Simulation summary

r2SCAN+rVV10 predicts that a top Co atom (originally bonded to 5 Cl) carrying 2 CH3 (the surface has 2 Cl fewer) on CoCl$_2$(10$\bar{1}$4) (lateral cell area of 1.49 nm²) (remark: its electronic state is in doubt) has a q$_{Bader}$(Co) of 1.00 e, a total ligand charge from Bader analysis of -0.32 e, a displacement of the Co atom away from the surface of 0.19 angstrom, a shortest cobalt–surface bond length of 2.42 angstrom and a N$_b$(Co–surface), remaining of 3.